DFT results

1. amorphous Ga-Zn-O with Ga:Zn = 1:1, Ga atom (neighbours O at 1.81, 1.82 and 1.93 Å; H at 1.65 Å; nearest metal Zn at 3.00 Å; 1.65 Å from the defect) at an O vacancy holding two H (charge +2; as one H on metal and a hydroxyl; the missing O was bonded to 1 Ga and 2 Zn; nearest metals Ga at 1.7 Å, Zn at 2.1 Å, Zn at 2.1 Å, Zn at 2.9 Å and Zn at 3.8 Å): r2SCAN (remark: not checked against measurements; a learned potential made the glass; without the cell's charged background, about 0.2 eV higher per unit of positive charge; with the core hole its sign may differ) initial-state Ga 1s core-level binding energy shift relative to the Ga average in the defect-free film 0.72 eV, initial-state gallium 1s core-electron binding energy minus that of the same atom without the defect 0.97 eV
2. amorphous mixed oxide of indium, gallium and zinc in the atomic proportions 1:4:1, Ga atom (neighbours O at 1.80, 1.83 and 1.93 Å; H at 1.62 Å; nearest metal Ga at 3.08 Å; 1.62 Å from the defect) at an O vacancy holding one H (charge +1; as H on metal; the missing O was bonded to 1 In, 2 Ga and 1 Zn; nearest metals Ga at 1.8 Å, Zn at 2.1 Å, Ga at 2.3 Å, In at 2.4 Å and Ga at 3.5 Å): r2SCAN (remark: not checked against measurements; a learned potential made the glass; without the cell's charged background, about 0.2 eV higher per unit of positive charge; with the core hole its sign may differ) initial-state Ga 1s core-level binding energy shift relative to the Ga average in the defect-free film 0.45 eV, initial-state gallium 1s core-electron binding energy minus that of the same atom without the defect 0.46 eV
3. amorphous Ga-Zn-O with Ga:Zn = 2:1, Ga atom (bonded to 4 O; 3.52 Å from the defect) at an O vacancy (charge 0; the missing O was bonded to 2 Ga and 2 Zn; nearest metals Zn at 2.1 Å, Ga at 2.2 Å, Ga at 2.2 Å, Zn at 2.3 Å and Ga at 3.5 Å): r2SCAN (remark: not checked against measurements; a learned potential made the glass; with the core hole its sign may differ) initial-state Ga 1s core-level binding energy shift relative to the Ga average in the defect-free film -0.13 eV, initial-state gallium 1s core-electron binding energy minus that of the same atom without the defect 0.05 eV